{"formula": "Ag₁₆Zn₈ZrSi₇Se₃₂(103) slab", "sg": "I4̄", "xc": "r²SCAN", "surface energy [J/m²]": 0.42}
{"formula": "ScIn₂ intermetallic", "sg": "Cmmm", "case": "(131) face", "xc": "r2SCAN+rVV10", "surface energy [J/m²]": 1.05}
{"formula": "Ag₂MgSiTe₄(101) slab", "sg": "I4̄2m", "xc": "r2SCAN+rVV10", "surface energy [J/m²]": 0.41}
{"formula": "Cs8Hg7RuH8F48", "sg": "P1", "case": "(11-2) surface", "xc": "r²SCAN", "surface energy [J/m²]": 0.13}
{"formula": "ThNi2Ge2", "sg": "I4/mmm", "case": "(105) surface, no spin", "xc": "r²SCAN", "surface energy [J/m²]": 1.36}
{"formula": "beta-NaVO₃(101) slab", "xc": "r2SCAN+rVV10", "remark": "perhaps lowered by a distortion", "surface energy [J/m²]": 0.54}
{"formula": "SrRh₃P₂ (strontium rhodium phosphide)", "sg": "C2/m", "case": "(201) face", "xc": "PBEsol", "surface energy [J/m²]": 1.50}
{"formula": "eta-Hf₃N₂(011̄5) slab", "sg": "R3̄m", "xc": "r²SCAN", "surface energy [J/m²]": 1.81}
{"formula": "SrCaAl4", "sg": "F-43m", "case": "(210) surface", "xc": "r²SCAN", "surface energy [J/m²]": 0.98}
{"formula": "Laves phase Ti₂Ni₃Si(112̄1) slab", "case": "ISPIN = 1", "xc": "PBEsol", "surface energy [J/m²]": 2.62}
{"formula": "PtGe₃₂Si₃₁(211) slab", "sg": "P4̄3m", "xc": "r²SCAN", "surface energy [J/m²]": 1.32}
{"formula": "Sr₂Mg₂Ga₁₅ intermetallic", "sg": "R3̄m", "case": "(202̄5) face", "xc": "r²SCAN", "remark": "perhaps lowered by a distortion", "surface energy [J/m²]": 0.55}
{"formula": "ZnSnSbP(101̄) slab", "sg": "Cc", "xc": "r²SCAN", "surface energy [J/m²]": 0.55}
{"formula": "MgZn4Se5", "sg": "I-4", "case": "(132) surface", "xc": "r²SCAN", "surface energy [J/m²]": 0.45}
{"formula": "ordered Hg₀.₅Cd₀.₅Te₀.₅Se₀.₅(001) slab", "sg": "I2₁2₁2₁", "xc": "r2SCAN+rVV10", "remark": "may be polar", "surface energy [J/m²]": 0.92}
{"formula": "ZrFe₂SiC(001) slab", "sg": "Cmcm", "xc": "r²SCAN", "surface energy [J/m²]": 2.56}
{"formula": "ordered Ba₃Ge₀.₁₂₅Si₀.₈₇₅O₅(110) slab", "sg": "I4̄m2", "xc": "r²SCAN", "surface energy [J/m²]": 0.79}
{"formula": "Ta₄NiAl intermetallic", "sg": "P4/mcc", "case": "(221) face, ISPIN = 1", "xc": "r²SCAN", "surface energy [J/m²]": 2.77}
{"formula": "PbSbO₂I(110) slab", "sg": "Cmcm", "xc": "r2SCAN+rVV10", "surface energy [J/m²]": 0.42}
{"formula": "Ho₂Al₃ intermetallic", "sg": "Fdd2", "case": "(010) face", "xc": "r²SCAN", "surface energy [J/m²]": 1.41}
{"formula": "ScFe2BC", "sg": "Cmcm", "case": "(112) surface", "xc": "r²SCAN", "surface energy [J/m²]": 2.06}
{"formula": "PtGa₃(NO₂)₄(NO₃)₁₆(201̄) slab", "sg": "C2", "xc": "r2SCAN+rVV10", "remark": "perhaps lowered by a distortion", "surface energy [J/m²]": 0.27}
{"formula": "Ag2HgSiTe3S", "sg": "Cm", "case": "(110) surface", "xc": "r2SCAN+rVV10", "surface energy [J/m²]": 0.37}
{"formula": "alpha-Zr2O(PO4)2", "sg": "C2/m", "case": "(10-1) surface", "xc": "r²SCAN", "surface energy [J/m²]": 0.55}